r²SCAN+rVV10 gives the band of the Si-H stretch of SiH3 bonded to Si (2 modes per cell) at the reacting site after the step Si2H6(g) → Si2H5* + H* (at two bonded surface atoms (bare Si and bare Si)) on Si(110) surface with all other sites capped by H (A_cell = 1.3 nm²) (remark: the product may have lower forms) a harmonic wavenumber (intensity-weighted mean) of 2206 cm-1, an anharmonic wavenumber (Morse estimate) of 2129 cm-1 and a harmonic wavenumber with D in place of H of 1583 cm-1. rev-vdW-DF2 predicts that the band of the umbrella of GeH3 bonded to Ge (one mode per cell) at the reacting site after the step GeH4(g) → GeH3* + H* (at two bonded surface atoms (bare Ge and bare Ge)) on Ge(110) surface with all other sites capped by H (A_cell = 1.4 nm²) (remark: the product may have lower forms) has a harmonic wavenumber of 739 cm-1. RPBE at r²SCAN's lattice predicts that a Hf monovacancy complexed with a Si-for-Hf substitution in monoclinic HfO2 in No. 14 (charge -4, C1 symmetry, local vibrational mode: the highest of 3) (remark: its lab check passed, but had no case like this) has a harmonic wavenumber of 1084 cm-1. rev-vdW-DF2 predicts that the band of the bend of NH bonded to two Si (one mode per cell) at the reacting site before the step N-MoF5* + N2H4 → N-MoF4(NHNH2)* + HF (earlier: MoF6 binds at N-H and loses F as HF; one surface proton had also moved) on β-Si3N4(0001) surface terminated with 6.0 NH2 and 6.0 NH per nm² (A_cell = 1.5 nm²) (remark: such values missed their lab check in r2SCAN+rVV10) has a harmonic wavenumber of 1201 cm-1. DFT (r2SCAN) predicts that an interstitial H atom complexed with a P-for-C substitution in 4H-SiC (4H polytype, charge 0, Cs symmetry, local vibrational mode: the highest of 3, mainly a stretch of Si-H) has a harmonic wavenumber of 2011 cm-1 and a harmonic wavenumber (D in place of the defect's H) of 1439 cm-1. r²SCAN+rVV10 gives the band of the Si-O stretch of OH bonded to Si (mixed with the motion of the slab's own bonds; one mode per cell) at the reacting site before the step O-H* + HfCl4 → O-HfCl3* + HCl on dried a-SiO2 surface (strained, exposed Si, 1.4 free OH nm⁻²) (A_cell = 1.5 nm²) (remark: such values missed their lab check in r2SCAN+rVV10; one small patch, and a learned potential made the glass) a harmonic wavenumber of 955 cm-1 and a harmonic wavenumber with D in place of H of 933 cm-1. HSE06 at r²SCAN's lattice predicts that an Al monovacancy complexed with a N-for-O substitution in θ-Al2O3 in No. 12 (charge +3, at a 3-fold site of O, Cs symmetry, local vibrational mode: the highest of 2) (remark: its lab check passed, but had no case like this) has a harmonic wavenumber of 1231 cm-1. ωB97X-D3(BJ) gives gaseous AsHBr (name: bromohydridoarsenic) a harmonic wavenumber (mode 1 of 3 in ascending order) of 322 cm-1, a harmonic wavenumber (mode 2 of 3 in ascending order) of 768 cm-1 and a harmonic wavenumber (mode 3 of 3 in ascending order) of 2235 cm-1. DFT (r2SCAN) predicts that N on O's site next to Si on Ga's site in InGaZnO4 in P2/m (Ga and Zn ordered in rows, charge 0, C1 symmetry, local vibrational mode: the highest of 4, shared by the defect's N and Si) (remark: its lab check passed, but had no case like this) has a harmonic wavenumber of 914 cm-1, a harmonic wavenumber (³⁰Si in place of ²⁸Si at the defect's Si) of 905 cm-1 and a harmonic wavenumber (¹⁵N in place of ¹⁴N at the defect's N) of 894 cm-1. DFT (PBEsol) predicts that the band of the bend of OH bonded to Al (mixed with the Al-O stretch of OH bonded to Al; torsion of OH2 bonded to Al; the lower in wavenumber of 2 such; 7 modes per cell) on AlN(0001) surface with 75% of the surface Al sites terminated by OH and 25% by H2O (A_cell = 1.0 nm²) (remark: the slab has an unscreened polarization field) has a harmonic wavenumber (intensity-weighted mean) of 792 cm-1. ωB97X-D3(BJ) gives gaseous HfOF2 (name: difluorooxohafnium) a harmonic wavenumber (mode 1 of 6 in ascending order) of 84 cm-1, a harmonic wavenumber (mode 2 of 6 in ascending order) of 172 cm-1, a harmonic wavenumber (mode 3 of 6 in ascending order) of 233 cm-1, a harmonic wavenumber (mode 4 of 6 in ascending order) of 615 cm-1, a harmonic wavenumber (mode 5 of 6 in ascending order) of 615 cm-1 and a harmonic wavenumber (mode 6 of 6 in ascending order) of 955 cm-1. RPBE at r²SCAN's lattice gives an interstitial H atom in monoclinic Hf1 O4 Zr1 in No. 7 (polar orthorhombic phase, Hf and Zr in alternate (001) planes, charge -1, C1 symmetry, local vibrational mode: the highest of 3) a harmonic wavenumber (96-site cell, one k-point) of 1550 cm-1.